Formula, Space group, Functional, Result
Ti4Mg3, P6/mmm, PET-MAD-S 1.6 (machine-learned potential), E_form 0.31 eV/atom
CdZnTe2, Pmm2, evGW@r2SCAN, calculated lowest direct bandgap 1.972 eV